First-principles data

a free-standing (011) film of 8 cation layers cut from polar orthorhombic (Pca21) Hf0.5Zr0.5O2, polar axis c, Hf and Zr in alternate planes, with 2 × (F⁻ added on the positive face and O replaced by F on the negative face) per 37 Å² cell, faces named by its polarization as cut by r2SCAN+rVV10 (remark: not checked against measurements; the film left that phase as it relaxed, and what it became depends on the search; rough, as the bare film leaves this phase) -> reaction energy per pair of surface charges added to the bare film, consuming HF and releasing H2O (negative = favorable) -2.022 eV
a free-standing (110) film of 2 cation layers cut from tetragonal (P42/nmc) HfO2, indexed on a 3.6 × 3.6 × 5.2 Å cell, with 2 × (O replaced by 2 F) on each face per 26 Å² cell by LDA on r2SCAN+rVV10 geometries (remark: not checked against measurements; the film left that phase as it relaxed, and what it became depends on the search; the bare film was held to its symmetry) -> reaction energy relative to the bare film per O replaced by 2 F, consuming HF and releasing H2O (negative if favorable) -3.765 eV
Pca2_1 ZrO2 (001) slab in vacuum (3 cation layers), polarized along c, with F⁻ adsorbates on the positive surface and fluorine substituted for oxygen on the negative, each at a coverage of 1 per 27 Å² by HSE06 on r2SCAN+rVV10 geometries (remark: not checked against measurements; rough, as the bare film leaves this phase) -> reaction energy per pair of surface charges added to the bare film, consuming HF and releasing H2O (negative = favorable) -1.098 eV